Computed values

Compound	Symmetry	System	Method	Remark	Electron affinity χ [eV]	measured
CdZn$_{2}$Se$_{3}$	P31m, trigonal	(10$\bar{1}$0) surface, film 12.2 angstroms in thickness	r²SCAN+D3(BJ)-ATM	-	3.85	-
NaAuSe2	P21/c	(010) surface, 12.5 Å film	HSE12s+SOC	-	4.71	-
LaYCu$_{2}$O$_{4}$	P$\bar{3}$m1, trigonal	(11$\bar{2}$0) surface, film 5.5 angstroms in thickness	HISS+SOC	-	1.30	-
BaSr$_{2}$O$_{3}$	Immm, orthorhombic	(100) surface, film 5.5 angstroms in thickness	r2SCAN meta-GGA	-	1.37	-
UCrO4	P21/c	(001) surface, 10.7 Å film	PBEsol+SOC	-	3.46	-
Ga$_{2}$BP$_{3}$	Cm, monoclinic	(010) surface, film 10.9 angstroms in thickness	r2SCAN meta-GGA	-	4.90	-
Cs$_{2}$CaCl$_{2}$I$_{2}$	I4/mmm, tetragonal	(100) surface, film 8.1 angstroms in thickness	PBEsol+D3(BJ)	-	0.89	-
KMnCl$_{3}$	P2$_{1}$/m, monoclinic	(010) surface, film 7.8 angstroms in thickness	HSE06 hybrid DFT	not the ground state	1.88	-
NbS$_{2}$H	-	tellurium on the sulfur site in a sheet, on 1 of 18 sublattice sites	HSE06 hybrid DFT	doubtful	4.04	-
KAsF$_{6}$	R$\bar{3}$m, rhombohedral	(11$\bar{2}$0) surface, film 15.0 angstroms in thickness	WC	-	5.01	-
MgCN2	P63/mmc	(11-20) surface, 6.5 Å film	SCAN+rVV10	-	1.88	-
Ca$_{2}$CdAsSb	Cmc2$_{1}$, orthorhombic	(100) surface, film 4.4 angstroms in thickness	r2SCAN meta-GGA	-	3.18	-
SrGe$_{2}$As$_{2}$	R$\bar{3}$m, rhombohedral	ultrathin sheet, 2 ML	rev-vdW-DF2	-	4.14	-
CaFAt	P4/nmm, tetragonal	ultrathin sheet, 3 ML	HSE06+D3	-	2.34	-
Ga$_{4}$AlN$_{2}$As$_{3}$	R3m, rhombohedral	(11$\bar{2}$0) surface, film 3.7 angstroms in thickness	r2SCAN meta-GGA	-	3.41	-
CaLaAgSe3	P21/m	(010) surface, 8.3 Å film	HSE06 hybrid DFT	-	3.38	-
Ga$_{6}$P$_{2}$As$_{3}$Sb	Cm, monoclinic	(010) surface, film 12.0 angstroms in thickness	mBEEF	-	3.95	-
GaTaO$_{4}$	C2/m, monoclinic	(100) surface, film 6.0 angstroms in thickness	mTASK	-	1.07	-
CaZrV$_{2}$O$_{8}$	I$\bar{4}$m2, tetragonal	(100) surface, film 10.5 angstroms in thickness	r²SCAN+D3(BJ)-ATM	-	4.83	-
orthorhombic CaZrO$_{3}$	-	(001) surface, film 5.6 angstroms in thickness	r²SCAN+rVV10	-	2.03	-
Ge$_{2}$O$_{3}$	R$\bar{3}$, rhombohedral	ultrathin sheet, 2 ML	r2SCAN meta-GGA	-	2.38	-
Ag$_{2}$CdSiS$_{3}$Se	Cm, monoclinic	(010) surface, film 15.7 angstroms in thickness	r²SCAN+rVV10	-	4.47	-
baddeleyite-type TiO$_{2}$	-	(010) surface, film 7.3 angstroms in thickness	DFT (PBEsol)	-	3.82	TiO2 (phase not stated): electron affinity 4 eV
Sr$_{2}$LuBiO$_{6}$	P2$_{1}$/c, monoclinic	(010) surface, film 11.9 angstroms in thickness	r²SCAN+D4	-	4.50	-